Formula, Space group, System, Functional, Result
MgPbS2, #166, -, PET-OMat-S (machine-learned potential), K0 62 GPa
RuPt4Cu2Al, #123, "neutral Cu vacancy (next to 8 Pt and 4 Ru), 32-atom cell, μi = μi(pure element)", PBEsol, defect formation energy 1.54 eV
AcZnPO, #129, "(100) surface plane, 18.3 Å thick film", HISS, valence band maximum below the vacuum level 4.21 eV
Ca5LaN4, #12, -, r²SCAN, N(E) within ~0.2 eV of EF 0.211 states/eV per atom